With PBEsol+D3, we obtain for the (100) surface of MgZn2Se3 in I-4m2 (4.0 Å film) a valence band maximum below the vacuum level of 6.15 eV.
With DFT-HSE06, we obtain for a neutral aluminum-on-scandium antisite (Al_{Sc}) in ordered Sc0.5Ga0.25Al0.25N in #12 (32-site supercell, all Δμ = 0 relative to the elemental phases) (remark: doubtful: it includes the strain energy of another functional's geometry) a formation enthalpy of 1.77 eV.
With r²SCAN+rVV10, we obtain for gallium replacing aluminum (Ga_{Al}) in FeAlGe in #131 (dopant: Ga, 12.5%) a D(E) averaged from about 0.4 eV below to about 0.4 eV above EF of 0.600 states/eV per atom.
Calculations on the neutral tellurium self-interstitial (Te_{i}) in Hf3Sn2Se5Te5 in #1 (30-site supercell) with HSEsol yield a D(E) averaged from about 0.4 eV below to about 0.4 eV above EF of 0.213 states/eV per atom.
With DFT-r2SCAN, we obtain for Ti5Ta in #189 a D(E) averaged from about 0.2 eV below to about 0.2 eV above EF of 1.320 states/eV per atom.
Calculations on Br substituting for Se (next to 4 Cd) in MgCd4Se5 in I-4 (1 in 15) with DFT-r2SCAN yield a calculated largest eigenvalue gap in the neighborhood of the Fermi level of 1.438 eV and a calculated ε(lowest unoccupied) − ε(highest occupied) of 0.000 eV.
With PET-OMat-S (machine-learned potential), we obtain for the TaW2Mo8 (001) surface in #12 (slab thickness = 11.9 Å) a surface energy σ of 3.28 J m⁻².
Calculations on Ti5Mo3Al4N4 in #156 with DFT-HSE06 yield a D(E) averaged from about 0.4 eV below to about 0.4 eV above EF of 0.395 states/eV per atom.